[PBEsol] orthorhombic AlGa3InP5 (Imm2), (100) slab, 3.9 Å thick film: VBM depth below vacuum = 5.4 eV
[r2SCAN+rVV10] trigonal ZnPbSeTe (P3m1), nanosheet, 3-layer slab (remark: doubtful): VBM depth below vacuum = 5.3 eV
[LDA] Ga2SeS, I substituting for Se in a sheet, 1 in 8 (remark: doubtful): VBM depth below vacuum = 4.4 eV
[mBEEF] rhombohedral AgKF6 (R-3m), (11-20) slab, 11.5 Å thick film: VBM depth below vacuum = 10.4 eV
[LDA] Fr2AsOF5 (I4mm), (100) surface, 9.5 Å film: VBM depth below vacuum = 6.0 eV
[r2SCAN+rVV10] manganese disulfide, nanosheet: VBM depth below vacuum = 6.0 eV
[r2SCAN] orthorhombic ordered Mg0.5Hg0.5Se (Pna2_1), (100) slab, 3.7 Å thick film: VBM depth below vacuum = 5.9 eV
[mBEEF] InAlTe3 (P21/c), (100) surface, 12.4 Å film: VBM depth below vacuum = 5.9 eV